Computed values

Calculations on CdHg2In3Sb3Se3 (space group Cm) with r2SCAN meta-GGA yield a mean distance from the Se site to its 4 nearest neighbours of 2.746 Å. Calculations on MgCu2SiSeTe3 (space group Cm) with HSE06 hybrid DFT yield a mean distance from the Se site to its 4 nearest neighbours of 2.463 Å. With r2SCAN meta-GGA, we obtain for Cd3MgSeTe3 (space group Pm) a mean distance from the Se site to its 4 nearest neighbours of 2.686 Å. Calculations on SeO2 (space group C2/c) with rVV10 yield a mean distance from the Se site to its 4 nearest neighbours of 1.912 Å.